DFT results

crystal, case, method, distance of the struck atom from its site (at 884.17 fs) [Å]
Sb2Te3, "struck Te lattice atom, tetradymite structure, site with 3 Sb neighbours, 140 atoms, T = 0 K, r2SCAN+rVV10 lattice, knock-on along [-0.48 1 -0.52 -0.01] at 46° to the closest bond direction, path passing 0.2 Å from the Te atom 4.3 Å ahead, one run, E_PKA = 14.3 eV", r2SCAN molecular dynamics, 4.04